Computed values

Q: What does GGA-PBEsol give for the band of the Si-H stretch of SiH bonded to B and two Si (one mode per cell) at the reacting site after the step BH3(g) + H* → BH2* + H2(g) (at a surface Si atom) on hydrogen-terminated Si(001) 2×1 surface (supercell cross-section 2.4 nm²) (remark: not checked against measurements; the product may have lower forms)?
A: The infrared intensity I_⊥ (per cell, field perpendicular to the surface plane) is 7.3 km/mol.

Q: What does r2SCAN+rVV10 give for the band of the bend of OH bonded to two Al and Mo (the 3rd highest in wavenumber of 4 such; one mode per cell) at the reacting site after the step O-H* + MoOCl4 → O-MoOCl3* + HCl on hydroxylated α-Al2O3(0001), with 15.3 bridging OH per nm² (1.4 nm² cell) (remark: not checked against measurements; the product may have lower forms)?
A: The infrared intensity I_⊥ (per cell, field perpendicular to the surface plane) is 2.8 km/mol.

Task: estimate the rev-vdW-DF2 result for the band of the O-H stretch of hydrogen-bonded OH bonded to Al (one mode per cell) on AlN(0001) with three OH and one H2O per four surface Al atoms (one adsorbate on each) (supercell cross-section 1.0 nm²) (remark: not checked against measurements; the slab has an unscreened polarization field).
Answer: infrared intensity I_⊥ (per cell, field perpendicular to the surface plane) 8.9 km/mol

Q: What does GGA-PBEsol give for the band of the O-H stretch of OH bonded to Si (one mode per cell) at the reacting site after the step O-H* + SiMe3Cl → O-SiMe2Cl* + CH4 on alpha-cristobalite SiO2 (101) surface carrying 4.9 × 10¹⁴ single silanols/cm² (supercell cross-section 1.6 nm²) (remark: not checked against measurements; the product may have lower forms; rough, from few k-points)?
A: The in-plane IR intensity per cell (x + y) is 230 km/mol.

Task: estimate the rev-vdW-DF2 result for the band of the skeletal bend at N bonded to two C and Hf (mixed with the skeletal bend at Hf bonded to Ge and three N; N-C stretch of CH3 bonded to N; the highest in wavenumber of 3 such; one mode per cell) at the reacting site after the step Ge-H* + Hf(NEtMe)4 → Ge-Hf(NEtMe)3* + HNEtMe on Ge(100)-(2×1), with one H on each dimer atom (1.3 nm² cell) (remark: not checked against measurements; the product may have lower forms).
Answer: infrared intensity I_⊥ (per cell, field perpendicular to the surface plane) 3.7 km/mol

Task: estimate the rev-vdW-DF2 result for the band of the antisymmetric N-H stretch of weakly hydrogen-bonded NH2 bonded to Si (5 modes per cell) at the reacting site after the step N-H* + MoCl5 → N-MoCl4* + HCl on β-Si3N4(0001) surface terminated with 6.0 NH2 and 6.0 NH per nm² (supercell cross-section 1.5 nm²) (remark: not checked against measurements; the product may have lower forms).
Answer: infrared intensity I_⊥ (per cell, field perpendicular to the surface plane) 21 km/mol

Task: estimate the GGA-PBEsol result for the band of the in-plane vibration of H bonded to three Ru (the higher in wavenumber of 2 such; one mode per cell) at the reacting site before the step OMe* + H* → MeOH (earlier: MeOH dissociates at a bond to H) on bare (0001)-oriented Ru (supercell cross-section 1.0 nm²) (remark: not checked against measurements).
Answer: infrared intensity I_⊥ (per cell, field perpendicular to the surface plane) 0.1 km/mol

Q: What does GGA-PBEsol give for the band of the bend of SiH bonded to three C (10 modes per cell) at the reacting site before the step Si-H* + MoO2Cl2 → Si-MoO2Cl* + HCl on 4H-SiC(0001) with one Si–H bond at every outermost Si atom (supercell cross-section 1.0 nm²) (remark: not checked against measurements; rough, from few k-points)?
A: The in-plane IR intensity per cell (x + y) is 3300 km/mol.

Task: estimate the GGA-PBEsol result for the band of the scissor of SH2 bonded to Zn (4 modes per cell) on cubic (zinc-blende) ZnS(110) with H2S adsorbed two-thirds molecularly and one-third dissociatively as SH and H, at one molecule per surface Zn site (supercell cross-section 1.2 nm²) (remark: not checked against measurements; rough, from few k-points).
Answer: in-plane IR intensity per cell (x + y) 380 km/mol